Compound; Symmetry; Method; Remark; Enthalpy of mixing ΔH_mix from the P4/nmm end members CaCuAsF and PbCuAsF [meV/atom]
Ca3PbCu4As4F4; I4mm; DFT (PBEsol); doubtful: the cell and its end members may not have kept one structure; -8.514